Calculations on Y substituting for Ba in KBa4Bi3O (Fmmm) (1 in 16) with SG4 (remark: doubtful: it includes the strain energy of another functional's geometry) yield a substitution energy of 0.31 eV.

Calculations on the (11-20) surface of Ru5Co3 (P3m1) (4.0 Å film) with DFT (r2SCAN) (remark: doubtful) yield a surface energy of 2.86 J/m2.

Calculations on Sr₃LaIn₄ (No. 123) with DFT (PBEsol) yield a computed band gap of 0.00 eV.

With DFT (PBEsol), we obtain for Mg₃Au₄Zn (No. 123) a volume of 16.8 Å³/atom.

With BEEF-vdW, we obtain for Tl₂MnSnCl₆ (No. 148) (remark: not the ground state) a computed band gap of 1.65 eV.

Calculations on the (0001) surface of YF₃ (No. 165) (d_slab = 3.5 Å) with HISS+SOC yield a computed band gap of 9.44 eV.

With GAM, we obtain for Pb substituting for Ag (site 1 of 5) in Au3Ag12Cu (P4/mmm) (1 in 24) a density of states within about 0.4 eV of the Fermi level of 0.314 states/eV per atom.

With rMS-RPBEl, we obtain for a neutral Ba vacancy in BaPt₄In (No. 216) (24-atom supercell, elemental reference states) (remark: doubtful: it includes the strain energy of another functional's geometry) a formation energy of 2.01 eV.